DFT results

Crystal  Case  Method  Remark  Result
MFM capacitor at 0 V (ferroelectric: Pca21 Hf₀.₅Zr₀.₅O₂ (111), both electrodes: Pt (111))  6 cation planes thick, ordered alloy, fcc Pt strained to fit the film, abrupt single-domain model, polarization counted from cubic fluorite, polarized from bottom to top, with one O vacancy just under cation plane 2 from the bottom (by its place in the cubic fluorite), on a site that is fourfold in the bulk, one per 45 Å², neutral cell  RPBE on r²SCAN+rVV10 geometries  not checked against measurements; an electrode reconstructed; includes a local reversal of the film's polarization  uncorrected E_vac relative to O₂ at 0 K 3.27 eV
shorted FeCAP made of (001)-oriented Pca21 Hf₀.₅Zr₀.₅O₂ and (111)-oriented, titanium-terminated TiN electrodes  8 cation planes thick, ordered alloy, rock-salt TiN strained to fit the film, abrupt single-domain model, polarization counted from cubic fluorite, polarized from bottom to top, with one O vacancy between cation planes 2 and 3 from the bottom, on a site that is fourfold in the bulk, one per 79 Å², neutral cell  RPBE on r²SCAN+rVV10 geometries  not checked against measurements; the film became distorted at an interface  uncorrected E_vac relative to O₂ at 0 K 5.51 eV
short-circuited Ru(0001)/Hf₀.₅Zr₀.₅O₂(111)/Ru(0001) capacitor with a polar Pca2_1 film  6 cation planes thick, ordered alloy, hcp Ru strained to fit the film, abrupt single-domain model, polarization counted from cubic fluorite, polarized from bottom to top, with one O vacancy just above cation plane 1 from the bottom (by its place in the cubic fluorite), on a site that is fourfold in the bulk, one per 45 Å², neutral cell  r²SCAN+rVV10  not checked against measurements; includes a local reversal of the film's polarization  uncorrected E_vac relative to O₂ at 0 K 5.00 eV
short-circuited Al(111)/wurtzite Al₀.₆₇Sc₀.₃₃N(0001)/Al(111) capacitor  8 cation planes thick, ordered alloy with zigzag chains of the rarer cation, fcc Al strained to fit the film, abrupt single-domain model, polarized from bottom to top, with one N vacancy in the layer of cation plane 5 from the bottom, one per 55 Å², neutral cell  RPBE on r²SCAN+rVV10 geometries  not checked against measurements; an electrode reconstructed  uncorrected E_vac relative to N₂ at 0 K 3.96 eV
(0001)-oriented wurtzite Al₀.₆₇Sc₀.₃₃N between short-circuited titanium-terminated TiN(111) electrodes  8 cation planes thick, ordered alloy with zigzag chains of the rarer cation, rock-salt TiN strained to fit the film, abrupt single-domain model, polarized from bottom to top, with one N vacancy in the layer of cation plane 7 from the bottom, one per 55 Å², neutral cell  LDA on r²SCAN+rVV10 geometries  not checked against measurements; the electrode is strained by up to 5.6%  uncorrected E_vac relative to N₂ at 0 K 4.37 eV